Simulation summary

Crystal; Symmetry; Functional; Maximum Brillouin figure of merit n⁷p²/(ρv) [10⁻⁹ m² s/kg]; Pressure dependence of the mean index of refraction d⟨n⟩/dP [10⁻³ per GPa]; Highest photoelastic stress coefficient [per TPa]; Maximum M2 (longitudinal acoustic mode) [10⁻¹⁵ s³/kg]
K2TeSe2; Cmc21; r2SCAN+rVV10; 27448.6; 166.42; 125.54; 880.8
CsSi4Se10H3; P1; r2SCAN+rVV10; 1772.7; 113.60; 61.21; 271.8
Hg5Ca7O6Br12; Pm; r2SCAN+rVV10; 789.3; 23.18; 31.4; 33.02
RbAuSe2O8; C2/m; r2SCAN+rVV10; 363.5; 22.77; 18.44; 29.7